rev-vdW-DF2 run on monoclinic NbTiVS₆ (Cm), under uniaxial strain of -2.25% in the [010] direction, other dimensions fixed finished: density of states within about 0.2 eV of the Fermi level = 0.577 states/eV per atom, spin polarisation near the Fermi level = 7.34 %, largest spin moment on one atom = 0.859 μB, energy relative to the unstrained cell = 5.366 meV/atom, uniaxial stress, positive in tension = -3.972 GPa
WC run on orthorhombic Co₃GeSi (Cmcm), under biaxial strain of -1.6% in the (001) plane finished: density of states within about 0.2 eV of the Fermi level = 0.581 states/eV per atom, spin polarisation near the Fermi level = -7.77 %, largest spin moment on one atom = 0.543 μB
PET-OMat-S (machine-learned potential) run on BeCd6S7 (R3m) finished: formation energy = -0.64 eV/atom
PBEsol run on trigonal Ba₃OS₂ (P3̄m1), P3̄m1 site ordering, fraction of unlike pairs = 17% finished: energy relative to the P-3m1 order with 33% unlike pairs = -0.754 meV/atom
PBEsol run on antipolar orthorhombic zirconium dioxide, [010]–[001] shear strain: +3% finished: hole mass (harmonic mean over directions) = 1.985 m_e, energy relative to the unstrained cell = 3.925 meV/atom, shear stress = 3.737 GPa
MS1 run on hexagonal FeNbAs (P6̄2m) (remark: not the ground state; doubtful: it relaxed to a cell whose proportions differ from the given one's by over 8%) finished: formation energy = -0.46 eV/atom
HSE12 run on monoclinic ordered HgSe₀.₇₅S₀.₂₅ (Cm) (remark: doubtful: it includes the strain energy of another functional's geometry) finished: energy relative to the Pm order = 0.073 meV/atom
MACE-MPA-0 (machine-learned potential) run on orthorhombic Cr₂Nb₂HfN₅ (Imm2) finished: volume = 10.5 Å³/atom
CHGNet 0.3.0 (machine-learned potential) run on BaFeCoP2O8 (R3) finished: lowest optical phonon at the zone centre (negative if imaginary) = 58.95 cm⁻¹
WC run on rhombohedral Zr₅Si₄ (R3̄m) finished: density of states within about 0.2 eV of the Fermi level = 0.353 states/eV per atom
HSE06 run on monoclinic Sc₄La₂As₂S (Cm), under biaxial strain of -0.8% in the (001) plane finished: density of states within about 0.2 eV of the Fermi level = 0.595 states/eV per atom, energy relative to the unstrained cell = 1.151 meV/atom, mean in-plane stress, positive in tension = -0.933 GPa
LDA run on hexagonal AlPd₃AuNi (P6̄m2) (remark: doubtful: it includes the strain energy of another functional's geometry) finished: formation energy = -0.25 eV/atom
HSE06 run on monoclinic C₄H₄As₈ (P2₁/c), pressurized to 16 GPa (remark: doubtful: the k-points may have missed a band edge, or a crossing of bands) finished: calculated smallest direct gap = 0.362 eV
BEEF-vdW run on tetragonal CdZnRu₄Y₆ (P4/mmm), pressurized to 3 GPa finished: density of states within about 0.4 eV of the Fermi level = 0.626 states/eV per atom
PBEsol run on Fe7Pt2Co5 (P4/mmm) finished: density of states within about 0.4 eV of the Fermi level = 0.832 states/eV per atom, spin polarisation near the Fermi level = -52.84 %, largest spin moment on one atom = 2.772 μB
rVV10 run on hexagonal Ni₂IrPdGe₂ (P6̄m2) finished: density of states within about 0.2 eV of the Fermi level = 0.661 states/eV per atom